Simulation summary

formula  symmetry  method  result
Rh4GaSb  Cmcm  r2SCAN  electrons per atom (filled shells, Rh 4d) 8.4; band centre from the Fermi level (filled shells, Rh 4d) -2.64 eV; electrons per atom (filled shells, Ga 4s) 1.1; band centre from the Fermi level (filled shells, Ga 4s) -7.40 eV; electrons per atom (filled shells, Ga 4p) 2.1; band centre from the Fermi level (filled shells, Ga 4p) -4.07 eV
RhMgGd4  F-43m  r2SCAN  electrons per atom (filled shells, Gd 5d) 2.2; band centre from the Fermi level (filled shells, Gd 5d) -1.43 eV; electrons per atom (filled shells, Gd 4f) 7.0; band centre from the Fermi level (filled shells, Gd 4f) -5.45 eV; electrons per atom (filled shells, Rh 4d) 8.4; band centre from the Fermi level (filled shells, Rh 4d) -2.66 eV
La6CoI10  P-1  r2SCAN+rVV10  electrons per atom (filled shells, La 5d) 2.0; band centre from the valence band top (filled shells, La 5d) -2.71 eV; electrons per atom (filled shells, La 4f) 0.2; band centre from the valence band top (filled shells, La 4f) -2.34 eV; electrons per atom (filled shells, Co 3d) 7.7; band centre from the valence band top (filled shells, Co 3d) -1.90 eV
InAu6Zr2  C2/m  r2SCAN  electrons per atom (filled shells, In 5p) 2.6; band centre from the Fermi level (filled shells, In 5p) -4.17 eV
HfCu2BaS4  I222  r2SCAN  electrons per atom (filled shells, Ba 5p) 6.0; band centre from the valence band top (filled shells, Ba 5p) -13.32 eV; electrons per atom (filled shells, Cu 3d) 9.7; band centre from the valence band top (filled shells, Cu 3d) -2.14 eV; electrons per atom (filled shells, Hf 5d) 2.7; electrons per atom (filled shells, S 3p) 4.9
ZnSr3As3  Cmce  r2SCAN+rVV10  electrons per atom (filled shells, Zn 3d) 10; band centre from the Fermi level (filled shells, Zn 3d) -6.86 eV; electrons per atom (filled shells, As 4s) 1.8; band centre from the Fermi level (filled shells, As 4s) -9.64 eV; electrons per atom (filled shells, As 4p) 4.7; band centre from the Fermi level (filled shells, As 4p) -1.21 eV
BiHgF5  C2/c  r2SCAN  electrons per atom (filled shells, Bi 6s) 1.9; band centre from the valence band top (filled shells, Bi 6s) -7.13 eV; electrons per atom (filled shells, Bi 6p) 1.0; band centre from the valence band top (filled shells, Bi 6p) -3.49 eV; electrons per atom (filled shells, Hg 5d) 9.9; band centre from the valence band top (filled shells, Hg 5d) -3.93 eV
Rh5Mg4Y  P4/mmm  r2SCAN  electrons per atom (filled shells, Y 4d) 2.1; band centre from the Fermi level (filled shells, Y 4d) -2.44 eV; electrons per atom (filled shells, Rh 4d) 8.7; band centre from the Fermi level (filled shells, Rh 4d) -1.87 eV
AgMnOSe  P4/nmm  r2SCAN  electrons per atom (filled shells, Ag 4d) 9.8; band centre from the Fermi level (filled shells, Ag 4d) -4.17 eV; electrons per atom (filled shells, Mn 3d) 5.1; band centre from the Fermi level (filled shells, Mn 3d) -3.33 eV; electrons per atom (filled shells, O 2p) 5.1; band centre from the Fermi level (filled shells, O 2p) -4.92 eV
C20H18N2O8  P-1  r2SCAN+rVV10  electrons per atom (filled shells, C 2p) 2.6; band centre from the valence band top (filled shells, C 2p) -4.83 eV; electrons per atom (filled shells, H 1s) 0.6; band centre from the valence band top (filled shells, H 1s) -5.94 eV; electrons per atom (filled shells, O 2p) 4.7; band centre from the valence band top (filled shells, O 2p) -2.79 eV
C5H8Cl3GaN2  C2/c  r2SCAN+rVV10  electrons per atom (filled shells, N 2p) 3.1; band centre from the valence band top (filled shells, N 2p) -5.64 eV; electrons per atom (filled shells, H 1s) 0.7; band centre from the valence band top (filled shells, H 1s) -5.46 eV; electrons per atom (filled shells, Ga 4s) 0.8; band centre from the valence band top (filled shells, Ga 4s) -7.73 eV
Ta4SrS8  P-1  r2SCAN+rVV10  electrons per atom (filled shells, Ta 5d) 3.9; electrons per atom (filled shells, S 3p) 4.5; band centre from the Fermi level (filled shells, S 3p) -3.84 eV
KTlWSe4  P21/m  r2SCAN+rVV10  electrons per atom (filled shells, Se 4p) 4.5; band centre from the valence band top (filled shells, Se 4p) -1.95 eV
C15H14Br2O4  P-1  r2SCAN+rVV10  electrons per atom (filled shells, Br 4p) 5.0; band centre from the valence band top (filled shells, Br 4p) -2.56 eV
Y2Ru3Ir  R-3m  r2SCAN  electrons per atom (filled shells, Y 4d) 2.1; band centre from the Fermi level (filled shells, Y 4d) -2.40 eV; electrons per atom (filled shells, Ru 4d) 7.3; band centre from the Fermi level (filled shells, Ru 4d) -2.47 eV; electrons per atom (filled shells, Ir 5d) 7.9; band centre from the Fermi level (filled shells, Ir 5d) -2.88 eV
MgKBO3  P213  r2SCAN  electrons per atom (filled shells, K 3p) 6.0; band centre from the valence band top (filled shells, K 3p) -11.33 eV; electrons per atom (filled shells, B 2p) 1.1; band centre from the valence band top (filled shells, B 2p) -3.66 eV; electrons per atom (filled shells, O 2p) 5.2; band centre from the valence band top (filled shells, O 2p) -2.05 eV